Computed values

r2SCAN+rVV10 with HSE06 band edges run on trigonal HfS₂(0001)/cubic CdTe(110) junction finished: valence offset (film less substrate) = -1.25 eV, conduction offset (film less substrate) = -0.699 eV
r2SCAN+rVV10 run on As(0001)/1L-WS₂ contact finished: unrelaxed work of separation = 0.264 J/m², spacing = 3.40 Å, work function of the contact = 4.53 eV, change of vacuum level on adding the sheet = -0.0858 eV
r2SCAN+rVV10 with HSE06 band edges run on fluorite CaF₂(111)/TiO₂(101) [I4₁/amd] junction finished: valence offset (film less substrate) = -2.40 eV, conduction offset (film less substrate) = 3.50 eV
r2SCAN+rVV10 with HSE06 band edges run on monoclinic BiO₂(100)/rhombohedral InF₃(011̄2) junction finished: valence offset (film less substrate) = 5.75 eV, conduction offset (film less substrate) = 1.62 eV
r2SCAN run on Cu₂Ti₂Th₂O (I4/mmm, No. 139) (remark: the crystal is unstable) finished: energy given off on taking up solid Mg = 1.45 eV per Mg atom
r2SCAN+rVV10 with HSE06 band edges run on monoclinic HfO₂(111̄)/monoclinic Y₂SiO₅(101̄) junction finished: valence offset (film less substrate) = 0.464 eV, conduction offset (film less substrate) = -0.431 eV
r2SCAN+rVV10 with HSE06 band edges run on hexagonal Ru(101̄0)/tetragonal SnF₄(001) stack (remark: this method failed a lab check: a barrier's change between two metals on one substrate) finished: electron barrier = 0.0147 eV, hole barrier = 5.53 eV
r2SCAN+rVV10 with HSE06 band edges run on orthorhombic YGe(001)/antifluorite K₂S(110) stack (remark: this method failed a lab check: a barrier's change between two metals on one substrate) finished: electron barrier = 0.360 eV, hole barrier = 3.00 eV
r2SCAN+rVV10 run on P-3m1 MgCl2(0001) on I-42d CuBSe2(101), fit 2 finished: work of separation = 0.210 J/m², shortest distance across = 3.33 Å, interface dipole = -0.154 eV
r2SCAN run on TaRu4Al3 (Im-3m) finished: volume = 13.9 Å³/atom
r2SCAN+rVV10 run on Fm-3m ZrN(100) on Fm-3m CaO(100), fit 2 (remark: this method failed a lab check: work of separation) finished: work of separation = 0.671 J/m²
r2SCAN+rVV10 run on cubic Pd₃Sn(111) on top of cubic BAs(111)B, lattice match 2 (remark: this method failed a lab check: work of separation) finished: work of separation = 2.37 J/m²
r2SCAN+rVV10 run on monazite NdPO₄(011) on top of tetragonal SrCu₂O₂(101) finished: work of separation = 1.00 J/m², shortest distance across = 2.12 Å, interface dipole = 0.566 eV
r2SCAN run on GaBiGe₇O₁₈ (P1̄, No. 2) finished: formation energy = -1.70 eV/atom
r2SCAN+rVV10 with HSE06 band edges run on cubic KCl(100)/trigonal SrMg₂As₂(101̄1) junction finished: valence offset (film less substrate) = -4.14 eV, conduction offset (film less substrate) = 0.593 eV
r2SCAN+rVV10 run on hexagonal BN(0001) on top of rhombohedral Ca₂PI(0001) finished: work of separation = 0.161 J/m², shortest distance across = 3.52 Å, interface dipole = -0.0912 eV
r2SCAN+rVV10 with HSE06 band edges run on C2/c BiVO4(010) on Fm-3m LiCl(100) finished: valence offset (film less substrate) = 0.0290 eV, conduction offset (film less substrate) = -4.73 eV
r2SCAN+rVV10 run on hexagonal Nb₂GaC(0001) on top of hexagonal CdS(0001)A finished: shortest distance across = 2.47 Å, interface dipole = 0.587 eV
HSE06 + spin-orbit coupling run on InAs/AlSb heterojunction grown on AlAs₀.₂₅Sb₀.₇₅(110) finished: electron barrier from the first layer into the second = 1.17 eV, hole barrier from the first layer into the second = -0.297 eV, calculated first layer's gap = 0.330 eV, calculated second layer's gap = 1.20 eV [experiment: the interface of AlSb with InAs: conduction band offset 1.36 eV (AlSb's edge is the higher, 298 K), valence band offset 0.13 eV (AlSb's edge is the higher, (001) face)]
r2SCAN+rVV10 with HSE06 band edges run on cubic SrO(100)/rhombohedral CaCN₂(011̄2) junction finished: valence offset (film less substrate) = -0.523 eV, conduction offset (film less substrate) = -0.602 eV
r2SCAN+rVV10 with HSE06 band edges run on rock-salt KF(100)/tetragonal Bi₂O₂Se(101) junction finished: valence offset (film less substrate) = -3.73 eV, conduction offset (film less substrate) = 3.72 eV
r2SCAN+rVV10 with HSE06 band edges run on rhombohedral LaSb₅O₁₂(101̄4)/monoclinic Cu₂GeS₃(010) junction finished: valence offset (film less substrate) = -1.52 eV, conduction offset (film less substrate) = 1.95 eV
r2SCAN+rVV10 with HSE06 band edges run on cubic CdS(100)/pyrite-type RuSe₂(100) junction finished: valence offset (film less substrate) = -0.798 eV, conduction offset (film less substrate) = 0.0855 eV
r2SCAN+rVV10 with HSE06 band edges run on P63/mmc Ti3Al(0001) on F-43m BAs(111)B, fit 2 (remark: this method failed a lab check: a barrier's change between two metals on one substrate) finished: electron barrier = 1.15 eV, hole barrier = 0.609 eV